DFT results

DFT-HSE06 predicts that Cu2SiS2Te in Imm2 has a largest normal-mode wavenumber at the simulation cell's Brillouin-zone center of 546.3 cm-1. PET-OMat-S (machine-learned potential) predicts that Sn2PbSTe2 in Cm (remark: doubtful: this method may have relaxed the cell to another structure than the given one) has a largest normal-mode wavenumber at the simulation cell's Brillouin-zone center of 178.5 cm-1. DFT-HSE06 predicts that Rb2PdClF2Br in Amm2 has a largest normal-mode wavenumber at the simulation cell's Brillouin-zone center of 494.0 cm-1 and a formation energy referenced to the Amm2 phases of Rb2PdF3Br and Rb2PdCl3Br of 10.89 meV atom⁻¹. PET-MAD-S 1.6 (machine-learned potential) gives CaSn2Pb2S5 in Imm2 a largest normal-mode wavenumber at the simulation cell's Brillouin-zone center of 251.3 cm-1. MACE-MPA-0 (machine-learned potential) predicts that MoWO6 in #85 has a largest normal-mode wavenumber at the simulation cell's Brillouin-zone center of 987.3 cm-1. DFT-r2SCAN gives InGa2AlP2As2 in #8 a largest normal-mode wavenumber at the simulation cell's Brillouin-zone center of 422.1 cm-1 and a formation energy referenced to the Cm phases of In3AlP2As2 and Ga3AlP2As2 of 15.31 meV atom⁻¹. PET-OMat-S (machine-learned potential) gives Y2GaP in #12 a largest normal-mode wavenumber at the simulation cell's Brillouin-zone center of 302.1 cm-1. PET-OMAD-S (machine-learned potential) predicts that Cs2BaSrBi2 in #115 has a largest normal-mode wavenumber at the simulation cell's Brillouin-zone center of 121.0 cm-1 and a formation energy referenced to the P4/nmm phases of CsSrBi and CsBaBi of 5.865 meV atom⁻¹. DFT-r2SCAN predicts that AlGaSbBi in #24 has a largest normal-mode wavenumber at the simulation cell's Brillouin-zone center of 303.1 cm-1 and a formation energy referenced to the P-4m2 phases of Ga2SbBi and Al2SbBi of 4.852 meV atom⁻¹. DFT-r2SCAN predicts that MgHg3Se4 in #215 has a largest normal-mode wavenumber at the simulation cell's Brillouin-zone center of 272.6 cm-1 and a formation energy referenced to the F-43m phases of MgSe and HgSe of 12.82 meV atom⁻¹. DFT-HSE06 predicts that Ga2Al2In3P7 in #44 has a largest normal-mode wavenumber at the simulation cell's Brillouin-zone center of 438.2 cm-1 and a formation energy referenced to the Imm2 phases of Ga2Al5P7 and Ga2In5P7 of 2.643 meV atom⁻¹. DFT-PBEsol gives Pb4SnS3TeSe in Imm2 a largest normal-mode wavenumber at the simulation cell's Brillouin-zone center of 215.5 cm-1. DFT-r2SCAN predicts that Ca2ScNbO6 in #225 has a largest normal-mode wavenumber at the simulation cell's Brillouin-zone center of 902.8 cm-1. DFT-r2SCAN gives TaAsP in #2 a largest normal-mode wavenumber at the simulation cell's Brillouin-zone center of 381.9 cm-1. HISS gives tetragonal tungstia in #130 ((001) biaxial strain, ε = +2%) a largest normal-mode wavenumber at the simulation cell's Brillouin-zone center of 1123 cm-1, a strain energy of 11.76 meV atom⁻¹ and an average of the two in-plane principal stresses (tension taken as positive) of 8.446 GPa. DFT-PBEsol predicts that BaSrO4 in #38 has a largest normal-mode wavenumber at the simulation cell's Brillouin-zone center of 917.4 cm-1. DFT-r2SCAN predicts that zinc-blende germanium carbide in #216 has a largest normal-mode wavenumber at the simulation cell's Brillouin-zone center of 760.4 cm-1. r2SCAN+D3(BJ) predicts that bismuth tellurium bromide in #11 has a largest normal-mode wavenumber at the simulation cell's Brillouin-zone center of 157.4 cm-1. EAM (force field) predicts that TiNiPd2 in #22 has a largest normal-mode wavenumber at the simulation cell's Brillouin-zone center of 275.0 cm-1 and a formation energy referenced to the I4/mmm phases of TiPd3 and TiNi3 of 31.21 meV atom⁻¹. DFT-r2SCAN predicts that Cs2KMoBr3F3 in Fmm2 has a largest normal-mode wavenumber at the simulation cell's Brillouin-zone center of 469.9 cm-1. DFT-HSE06 predicts that CsRbSnBrCl3I2 in #5 has a largest normal-mode wavenumber at the simulation cell's Brillouin-zone center of 280.9 cm-1. GFN1-xTB (tight binding) predicts that MoWS2Se2 in #8 (remark: doubtful: it relaxed to a cell whose proportions differ from the given one's by over 8%) has a largest normal-mode wavenumber at the simulation cell's Brillouin-zone center of 404.2 cm-1 and a formation energy referenced to the Cm phases of MoSSe and WSSe of -21.06 meV atom⁻¹. DFT-PBEsol gives ZrO2 in P42/nmc a largest normal-mode wavenumber at the simulation cell's Brillouin-zone center of 686.5 cm-1. DFT-PBEsol predicts that SrCaSn2TeS3 in #6 has a largest normal-mode wavenumber at the simulation cell's Brillouin-zone center of 234.8 cm-1, a formation energy referenced to the P2/m phases of SrCaSn2Te4 and SrCaSn2S4 of 38.94 meV atom⁻¹ and a hole effective mass mh* harmonically averaged over directions of 0.408 m₀.